{"compound": "orthorhombic BiC₄N₄RbS₄", "space_group": "P2₁2₁2", "method": "DFT-r2SCAN", "elastic tensor component C44 [GPa]": 6.3, "elastic tensor component C55 [GPa]": 7.3, "elastic tensor component C66 [GPa]": 10.5}
{"compound": "monoclinic Ga₂S₃ (digallium trisulfide)", "space_group": "Cm", "method": "r2SCAN+rVV10 and r2SCAN", "elastic tensor component C11 [GPa]": 29.1, "elastic tensor component C12 [GPa]": 18.6, "elastic tensor component C13 [GPa]": 18.3, "elastic tensor component C22 [GPa]": 107, "elastic tensor component C23 [GPa]": 10.7, "elastic tensor component C33 [GPa]": 60.0}
{"compound": "Ag2ZnIn2S5", "space_group": "Cm", "method": "DFT-r2SCAN", "elastic tensor component C44 [GPa]": 24.0, "elastic tensor component C55 [GPa]": 21.9, "elastic tensor component C66 [GPa]": 10.6, "elastic tensor component C15 [GPa]": -1.7, "elastic tensor component C25 [GPa]": -3.3, "elastic tensor component C35 [GPa]": 6.9}
{"compound": "Cu2TeS3", "space_group": "Cc", "method": "DFT-r2SCAN", "elastic tensor component C11 [GPa]": 103, "elastic tensor component C12 [GPa]": 42.3, "elastic tensor component C13 [GPa]": 26.7, "elastic tensor component C22 [GPa]": 103, "elastic tensor component C23 [GPa]": 33.1, "elastic tensor component C33 [GPa]": 90.8}
{"compound": "monoclinic AsMg₂P₃Sn₂", "space_group": "C2", "method": "r2SCAN+rVV10 and r2SCAN", "elastic tensor component C46 [GPa]": 1.5}
{"compound": "monoclinic Zr(H₂PO₄)(PO₄)·2H₂O", "space_group": "P2₁", "method": "r2SCAN+rVV10 and r2SCAN", "elastic tensor component C44 [GPa]": 5.3, "elastic tensor component C55 [GPa]": 10.2, "elastic tensor component C66 [GPa]": 13.7, "elastic tensor component C15 [GPa]": 3.7, "elastic tensor component C25 [GPa]": 6.9, "elastic tensor component C35 [GPa]": 1.2}
{"compound": "trigonal SrCl₂·6H₂O", "space_group": "P321", "method": "r2SCAN+rVV10 and r2SCAN", "elastic tensor component C11 [GPa]": 44.9, "elastic tensor component C12 [GPa]": 27.2, "elastic tensor component C13 [GPa]": 15.0, "elastic tensor component C33 [GPa]": 32.5, "elastic tensor component C44 [GPa]": 12.2, "elastic tensor component C14 [GPa]": 1.4}
{"compound": "orthorhombic Be₂S₃Zn", "space_group": "Fdd2", "method": "DFT-r2SCAN", "elastic tensor component C11 [GPa]": 174, "elastic tensor component C12 [GPa]": 32.2, "elastic tensor component C13 [GPa]": 65.2, "elastic tensor component C22 [GPa]": 176, "elastic tensor component C23 [GPa]": 65.0, "elastic tensor component C33 [GPa]": 138}
{"compound": "monoclinic Ga₂SeTe₂", "space_group": "Cc", "method": "r2SCAN+rVV10 and r2SCAN", "elastic tensor component C11 [GPa]": 50.0, "elastic tensor component C12 [GPa]": 23.2, "elastic tensor component C13 [GPa]": 11.5, "elastic tensor component C22 [GPa]": 68.7, "elastic tensor component C23 [GPa]": 14.6, "elastic tensor component C33 [GPa]": 96.1}
{"compound": "monoclinic ordered In₀.₇₅Ga₀.₂₅N", "space_group": "Cm", "method": "DFT-r2SCAN", "elastic tensor component C46 [GPa]": -3.3}
{"compound": "monoclinic Bi₄Ti₃O₁₂ (BIT)", "space_group": "Cc", "method": "DFT-r2SCAN", "elastic tensor component C11 [GPa]": 118, "elastic tensor component C12 [GPa]": 72.5, "elastic tensor component C13 [GPa]": 50.5, "elastic tensor component C22 [GPa]": 207, "elastic tensor component C23 [GPa]": 16.4, "elastic tensor component C33 [GPa]": 156}
{"compound": "HfP2Se6", "space_group": "R3", "method": "r2SCAN+rVV10 and r2SCAN", "elastic tensor component C11 [GPa]": 58.3, "elastic tensor component C12 [GPa]": 17.9, "elastic tensor component C13 [GPa]": 2.0, "elastic tensor component C33 [GPa]": 26.4, "elastic tensor component C44 [GPa]": 7.8, "elastic tensor component C14 [GPa]": -0.4}
{"compound": "monoclinic C₄CsF₉O₃S", "space_group": "P2₁", "method": "r2SCAN+rVV10 and r2SCAN", "elastic tensor component C46 [GPa]": -0.9}
{"compound": "Cu2HgSiSe3S", "space_group": "Cm", "method": "DFT-r2SCAN", "elastic tensor component C44 [GPa]": 34.9, "elastic tensor component C55 [GPa]": 35.8, "elastic tensor component C66 [GPa]": 17.3, "elastic tensor component C15 [GPa]": -0.3, "elastic tensor component C25 [GPa]": -0.7, "elastic tensor component C35 [GPa]": -1.7}
{"compound": "tetragonal CrGaNiO₄", "space_group": "P4₁22", "method": "r2SCAN+U and HSE06", "elastic tensor component C11 [GPa]": 344, "elastic tensor component C12 [GPa]": 137, "elastic tensor component C13 [GPa]": 165, "elastic tensor component C33 [GPa]": 311, "elastic tensor component C44 [GPa]": 101, "elastic tensor component C66 [GPa]": 75.1}
{"compound": "orthorhombic B₃CsGeO₇", "space_group": "Pna2₁", "method": "DFT-r2SCAN", "elastic tensor component C44 [GPa]": 31.3, "elastic tensor component C55 [GPa]": 8.6, "elastic tensor component C66 [GPa]": 23.3}
{"compound": "monoclinic AsBaSe₂", "space_group": "C2", "method": "r2SCAN+rVV10 and r2SCAN", "elastic tensor component C44 [GPa]": 6.0, "elastic tensor component C55 [GPa]": 14.9, "elastic tensor component C66 [GPa]": 2.0, "elastic tensor component C15 [GPa]": -4.7, "elastic tensor component C25 [GPa]": -1.6, "elastic tensor component C35 [GPa]": 3.2}
{"compound": "hexagonal AlLa₃NiS₇", "space_group": "P6₃", "method": "r2SCAN and HSE06", "elastic tensor component C11 [GPa]": 108, "elastic tensor component C12 [GPa]": 35.2, "elastic tensor component C13 [GPa]": 48.9, "elastic tensor component C33 [GPa]": 62.1, "elastic tensor component C44 [GPa]": 35.7}
{"compound": "orthorhombic InMg₂N₄Nb", "space_group": "Pmn2₁", "method": "DFT-r2SCAN", "elastic tensor component C11 [GPa]": 233, "elastic tensor component C12 [GPa]": 109, "elastic tensor component C13 [GPa]": 101, "elastic tensor component C22 [GPa]": 217, "elastic tensor component C23 [GPa]": 92.5, "elastic tensor component C33 [GPa]": 181}
{"compound": "monoclinic BiP₂S₆Tl", "space_group": "P2₁", "method": "DFT-r2SCAN", "elastic tensor component C11 [GPa]": 37.0, "elastic tensor component C12 [GPa]": 10.4, "elastic tensor component C13 [GPa]": 14.4, "elastic tensor component C22 [GPa]": 20.8, "elastic tensor component C23 [GPa]": 15.1, "elastic tensor component C33 [GPa]": 30.5}
{"compound": "monoclinic CrLaO₆Sb", "space_group": "Cc", "method": "r2SCAN+U and HSE06", "elastic tensor component C46 [GPa]": 25.5}
{"compound": "orthorhombic AsIn₃Se₃", "space_group": "Pmn2₁", "method": "r2SCAN+rVV10 and r2SCAN", "elastic tensor component C11 [GPa]": 73.6, "elastic tensor component C12 [GPa]": 9.6, "elastic tensor component C13 [GPa]": 22.4, "elastic tensor component C22 [GPa]": 64.4, "elastic tensor component C23 [GPa]": 23.6, "elastic tensor component C33 [GPa]": 41.4}
{"compound": "monoclinic BGa₇N₈", "space_group": "Cm", "method": "DFT-r2SCAN", "elastic tensor component C44 [GPa]": 123, "elastic tensor component C55 [GPa]": 107, "elastic tensor component C66 [GPa]": 105, "elastic tensor component C15 [GPa]": 2.2, "elastic tensor component C25 [GPa]": 7.0, "elastic tensor component C35 [GPa]": -2.3}
{"compound": "Rb2Be2Si2O7", "space_group": "Pnn2", "method": "DFT-r2SCAN", "elastic tensor component C44 [GPa]": 8.0, "elastic tensor component C55 [GPa]": 63.9, "elastic tensor component C66 [GPa]": 8.3}
{"compound": "monoclinic F₇LaSn", "space_group": "P2₁", "method": "DFT-r2SCAN", "elastic tensor component C11 [GPa]": 57.8, "elastic tensor component C12 [GPa]": 31.5, "elastic tensor component C13 [GPa]": 25.0, "elastic tensor component C22 [GPa]": 38.8, "elastic tensor component C23 [GPa]": 14.3, "elastic tensor component C33 [GPa]": 118}
{"compound": "CuPt-ordered GaAs₀.₅P₀.₅", "method": "DFT-r2SCAN", "elastic tensor component C11 [GPa]": 158, "elastic tensor component C12 [GPa]": 45.0, "elastic tensor component C13 [GPa]": 35.4, "elastic tensor component C33 [GPa]": 169, "elastic tensor component C44 [GPa]": 46.5, "elastic tensor component C14 [GPa]": -13.7}
{"compound": "orthorhombic GaLi₃O₅Si", "space_group": "Pna2₁", "method": "DFT-r2SCAN", "elastic tensor component C44 [GPa]": 57.9, "elastic tensor component C55 [GPa]": 51.8, "elastic tensor component C66 [GPa]": 49.7}
{"compound": "orthorhombic BaCu₂HfS₄", "space_group": "I222", "method": "DFT-r2SCAN", "elastic tensor component C44 [GPa]": 4.2, "elastic tensor component C55 [GPa]": 8.1, "elastic tensor component C66 [GPa]": 23.8}
{"compound": "monoclinic P₂S₇Zn₂", "space_group": "C2", "method": "DFT-r2SCAN", "elastic tensor component C44 [GPa]": 15.7, "elastic tensor component C55 [GPa]": 16.4, "elastic tensor component C66 [GPa]": 27.4, "elastic tensor component C15 [GPa]": -7.0, "elastic tensor component C25 [GPa]": 7.5, "elastic tensor component C35 [GPa]": 16.6}
{"compound": "orthorhombic BeHgTe₂", "space_group": "Pna2₁", "method": "r2SCAN+rVV10 and r2SCAN", "elastic tensor component C44 [GPa]": 20.5, "elastic tensor component C55 [GPa]": 19.8, "elastic tensor component C66 [GPa]": 24.0}
{"compound": "orthorhombic Er₃GaS₆", "space_group": "Cmc2₁", "method": "DFT-r2SCAN", "elastic tensor component C11 [GPa]": 151, "elastic tensor component C12 [GPa]": 38.5, "elastic tensor component C13 [GPa]": 45.1, "elastic tensor component C22 [GPa]": 123, "elastic tensor component C23 [GPa]": 36.1, "elastic tensor component C33 [GPa]": 150}
{"compound": "tetragonal GaHfO₆Sb", "space_group": "P4₂nm", "method": "DFT-r2SCAN", "elastic tensor component C11 [GPa]": 281, "elastic tensor component C12 [GPa]": 180, "elastic tensor component C13 [GPa]": 152, "elastic tensor component C33 [GPa]": 444, "elastic tensor component C44 [GPa]": 106, "elastic tensor component C66 [GPa]": 205}